Simulation summary

At the HSE06 level, Cl on O's site in amorphous In-Ga oxide (In:Ga = 3:1) (at an O site originally bonded to Ga at 1.81 Å, Ga at 1.99 Å, In at 2.10 Å) (remark: a learned potential made the glass; not checked against measurements; one site in one model) shows an O vacancy filling energy relative to ½Cl2 (q = 0 empty, q = +1 filled, EF at the CBM, negative if exothermic) of -1.07 eV and an O vacancy filling energy relative to ½Cl2 (q = +2 empty, q = +1 filled, EF at the CBM, negative if exothermic) of -0.65 eV. According to r²SCAN+rVV10 on rescaled rev-vdW-DF2 geometries, a single nitrogen solute atom on a substitutional site 4.0 Å below the (110) surface of rhodium (N moves off-site on relaxation) (remark: the same calculation in rev-vdW-DF2 missed its lab check on pure metals) has a substitution energy of N for Rh (N referenced to gas-phase NH3 minus 3/2 H2, Rh to solid Rh) of 3.56 eV and a segregation energy relative to the equivalent site 5.2 Å below the surface (negative if this site is favored) of 0.03 eV. At the HSE06+rVV10 on r²SCAN+rVV10 geometries level, lone Ni atom on a substrate-free h-BN monolayer with a four-atom hole left by taking out one N and its three nearest neighbours (remark: not checked against measurements; leaving the opening costs more) shows a through-sheet diffusion barrier from where the atom lands of 0.05 eV. At the PBEsol + a Boltzmann size-effect model level, hexagonal HfRuP (no grain boundaries, completely diffuse surface scattering, orientation average) (remark: not checked against measurements; its bulk resistivity comes from a calculation that missed its lab check; the lattice has imaginary phonons at 295 K in one or more functionals; the mean free path is too short for Boltzmann transport to be reliable) shows a line resistivity at 295 K (5 nm CD, aspect ratio 1) of 364 uOhm cm, a line resistivity at 295 K (10 nm CD, aspect ratio 1) of 335 uOhm cm, a line resistivity at 295 K (20 nm CD, aspect ratio 1) of 321 uOhm cm and a line resistivity at 295 K (50 nm CD, aspect ratio 1) of 313 uOhm cm. According to RPBE//r²SCAN+rVV10, the reaction RuO4 → RuO3* + O* on bare Cu(111) (0.88 nm² cell) (remark: r2SCAN+rVV10 missed its lab check on barriers; a higher saddle may lie on the way) has an activation energy Ea referenced to the adsorbed state of 0.74 eV and an energy of the transition state with respect to the separated reactants of -0.23 eV. At the PBE0-D3(BJ)//ωB97X-D3(BJ) level, dissociative electron attachment to gas-phase B2Cl4 yielding Cl⁻ and BCl2BCl (parent molecule: diboron tetrachloride) (remark: not checked against measurements) shows a thermodynamic energy threshold E_thr at 0 K of 1.12 eV. According to LDA, Sc/F co-doped SrTiO3 perovskite (1 Sc replacing Ti and 1 F replacing O per 4 f.u.) (unstressed, most stable arrangement identified, Pm space group, pseudo-cubic notation with a ≤ b ≤ c) (remark: not checked against measurements) has a unit cell parameter a of 3.855 Å, a lattice constant b of 3.897 Å, a lattice constant c of 3.926 Å, a cell volume per formula unit of 58.98 Å^3, a mean metal–anion–metal bridging angle between octahedra of 166.7 deg and a greatest deviation of any interaxial angle from 90° of 0.1 deg. According to rev-vdW-DF2, an antiparallel bilayer of PtS2 sliding from AbC AcB to AbC BaC stacking (at +2% biaxial strain, sites lettered from the bottom, anions in capitals) (remark: not checked against measurements) has a fixed lattice constant (a = (1 + ε)a_monolayer at the applied strain ε) of 3.617 Å, a change in the electrostatic potential step (top vacuum minus bottom vacuum) of -210.3 mV, an out-of-plane 2D switchable polarisation (magnitude of ΔPz/2) of 0.931 pC/m, a monolayer 2D elastic constant C11 of 81.7 N/m and a monolayer 2D elastic constant C12 of 18.2 N/m. According to r²SCAN, Ni-terminated δ-Ni2Si(100) with a flat, clean surface (cut leaving the top layer 0.19 Å over a (Si) layer, smallest surface repeat unit) has a top interlayer relaxation Δd12 (negative = contraction) of -78.7 %. According to r²SCAN-D4/SMD//B3LYP-D4, the aqueous cleavage of the Sb-O bond of Sb(OH)2-OSb(OH)2 (a cluster model of the native oxide of a III-V compound of Sb) by HF (3 extra explicit H2O, [etchant] = 1 M, associative pathway) (remark: this method missed its lab check; in ωB97M-V/SMD it lies below a neighboring minimum, so is no barrier from that side) has a G(TS1) − ΣG(isolated reactants) at 25 °C (Sb–F bond formation and 2 H transfers) of 14.7 kJ/mol. According to r²SCAN+rVV10, cluster of 6 Ta atoms on Ir(111) (no reaction with the surface) (remark: this method missed its lab check; a larger cell may hold a lower, longer shape; the program warned about an electronic state) has an energy of the heaped or upright form less the flat-lying form of 0.77 eV. At the rev-vdW-DF2 level, the reaction Ru(C6H6)(chd)* + O* → Ru(cyclo[CCHCHCHCHCH])(chd)* + OH* on Ru(0001) (chd: 1,3-cyclohexadiene) (remark: this method missed its lab check) shows an activation energy relative to the separately adsorbed reactants of 1.47 eV. According to r²SCAN, a Ga atom (bonded to 5 O; 2.49 Å from the defect) at interstitial H (charge +1; as a hydroxyl; nearest metals Ga at 2.5 Å, Ga at 2.5 Å, Zn at 2.5 Å, Zn at 2.5 Å and Ga at 2.6 Å) in Ga-Zn-O in the amorphous phase (Ga:Zn at. ratio 5:1) (remark: not checked against measurements; a learned potential made the glass; includes a lasting rearrangement of the glass; without the cell's charged background, about 0.2 eV higher per unit of positive charge; with the core hole its sign may differ) has an initial-state Ga 1s binding energy relative to the average for gallium in the defect-free film of -0.35 eV and a Ga 1s binding energy shift without final-state effects, relative to the same atom in the absence of the defect of -0.23 eV. According to optB88-vdW//rev-vdW-DF2, an adlayer of CH3O on Si-terminated IrSi(011) (axes b < a < c) (1.57 nm² cell) (remark: not checked against measurements; the surface itself rearranges) has an adlayer energy of formation normalized per adsorbate, 6.4 adsorbates per nm², reference gases CH4, H2O and H2 of -0.10 eV, an adlayer energy of formation normalized per adsorbate, 7.6 adsorbates per nm², reference gases CH4, H2O and H2 of 0.09 eV, an adlayer energy of formation normalized per adsorbate, 8.9 adsorbates per nm², reference gases CH4, H2O and H2 of 0.23 eV and an adlayer energy of formation normalized per adsorbate, 10.2 adsorbates per nm², reference gases CH4, H2O and H2 of 0.38 eV. According to scalar-relativistic r²SCAN, an isolated pair of neutral O and Re atoms (lowest electronic state found, positive if the Re end is positive) has a μ at 1.1 Å separation of -2.26 D, a μ at 1.2 Å separation of -1.24 D, a μ at 1.3 Å separation of -0.36 D, a μ at 1.4 Å separation of 0.39 D and a μ at 1.5 Å separation of 1.05 D. At the r²SCAN level, Mg incorporated on the C sublattice in 4H-carborundum (space group P6_3mc, No. 186) (at the 2a Wyckoff position with 4 Si nearest neighbours, average distance 1.89 Å) shows a r_min(Mg–C), charge state q = +4 of 2.12 Å, a magnesium displacement from the lattice site in the +4 charge state of 1.04 Å, a r_min(Mg–C), charge state q = +3 of 2.15 Å, a magnesium displacement from the lattice site in the +3 charge state of 0.99 Å, a r_min(Mg–Si), charge state q = +2 of 2.28 Å and a magnesium displacement from the lattice site in the +2 charge state of 0.75 Å. According to LDA, rutile TiO2 with 2 Sc_Ti and 1 V_O per 8-f.u. cell (most stable configuration found, (101)-oriented film coherently strained on MoO2, P1 symmetry, axes of the ideal rutile cell, monodomain, 0 K, fixed strain) (remark: the same calculation in r2SCAN+rVV10 missed its lab check; r2SCAN+rVV10 missed a lab check of how strain shifts anatase's soft mode; undoped rutile TiO2 comes out much too soft) has a field-induced polarization perpendicular to the film at 1 MV/cm, for the softer field polarity of 3.14 μC/cm2 and a capacitive energy density at 1 MV/cm (E ⊥ film plane, softer bias direction) of 1.56 J/cm³. According to DD-PBE0 + transition-state theory with r²SCAN prefactors, an O vacancy in amorphous In-Ga-Zn oxide (In:Ga:Zn = 1:3:2) (168-atom sample no. 8) (remark: a learned potential made the glass; not checked against measurements) has a common logarithm of the defect's effective diffusion coefficient in cm² s⁻¹, 100 °C, EF = EC, trapping at charge 0 included of -32.9, a common logarithm of the defect's effective diffusion coefficient in cm² s⁻¹, 200 °C, EF = EC, trapping at charge 0 included of -26.0, a common logarithm of the defect's effective diffusion coefficient in cm² s⁻¹, 300 °C, EF = EC, trapping at charge 0 included of -21.5 and a common logarithm of the defect's effective diffusion coefficient in cm² s⁻¹, 400 °C, EF = EC, trapping at charge 0 included of -18.4. According to transition-state theory on ωB97M-V//r²SCAN+rVV10, the reaction O-H* + AlMe3 → O-AlMe2* + CH4 (AlMe3 = trimethylaluminium) at a full inhibitor layer of acetic acid (bound by AcOH + OH* → C2H3O2* + H2O; 3.4 per nm²), less one molecule per cell, on a-SiO2 slab with 4.1 surface OH per nm² (in-plane cell area 1.45 nm², pressure of the gas 10 Pa) (remark: not checked against measurements; one patch of a glass that a learned potential made; the slab has a lower form; with estimated vibrations) has a log10(net TOF / s⁻¹) at 150 °C, without competing reactions of 2.6, a log10(net TOF / s⁻¹) at 250 °C, without competing reactions of 1.9 and a log10(net TOF / s⁻¹) at 350 °C, without competing reactions of 1.4. At the optB88-vdW//r²SCAN+rVV10 level, the reaction O-H* + HfCp(NMe2)3 → O-Hf(NMe2)3* + CpH (HfCp(NMe2)3 = (cyclopentadienyl)tris(dimethylamido)hafnium) on amorphous Si2N2O with 1.7 NH2, 3.4 OH and 3.4 NH per nm² (1.18 nm² cell) (remark: not checked against measurements; its edge-sharing tetrahedra may be unusually reactive; one patch of a glass that a learned potential made; the gaseous product is hardly bound there; the slab has a lower form) shows an energy change of reaction from isolated reactants to adsorbed products of -0.80 eV. At the rev-vdW-DF2//r²SCAN+rVV10 level, the reaction O-H* + SiH3Cl → O-SiH2Cl* + H2 on a-Al2O3 slab with 7.2 surface OH per nm² (cell footprint 1.11 nm²) (remark: r2SCAN+rVV10 missed its lab check on barriers; a higher saddle may lie on the way; includes a surface proton's move; one patch of a glass that a learned potential made; other bonds change too; the slab has a lower form) shows an activation energy Ea referenced to the adsorbed state of 1.02 eV. At the rev-vdW-DF2 level, the reaction Mo((CH3)3CN)2(N(CH3)2)2* → Mo((CH3)3CN)2(CH3NCH2)(N(CH3)2)* + H* on Mo(110) precovered with 9.1 NH per nm² (1.75 nm² cell) (remark: this method missed its lab check on clean surfaces' barriers; it may split as it lands; the layer rearranges into a higher form than its reference, and a lower one may exist) shows an Ea from the adsorbed reactant of 0.81 eV. At the optB88-vdW//r²SCAN+rVV10 level, the reaction Ru(tmm)(CO)3 → C7H5O3Ru* + H* (by C-H scission; Ru(tmm)(CO)3 = tricarbonyl(trimethylenemethane)ruthenium) at a full inhibitor layer of butylphosphonic acid (bound by BuPO3H2 → PC4H10O3* + ½ H2; 5.4 per nm²), less one molecule per cell, on bare W(110) (1.48 nm² cell) (remark: not checked against measurements; an unconfirmed saddle; the reference layer relaxed to a lower form) shows an energy of the transition state with respect to the separated reactants of 1.52 eV, an activation energy Ea referenced to the adsorbed state of 2.11 eV and a transition-state energy difference between the inhibited and uninhibited surfaces (inhibited − uninhibited, each at its best site) of 6.10 eV. According to ωB97M-V//ωB97X-D3(BJ), the gas-phase dissociative electron attachment e⁻ + MoO2H → MoO2 + H⁻ (remark: not checked against measurements) has a thermodynamic energy threshold E_thr at 0 K of 2.27 eV.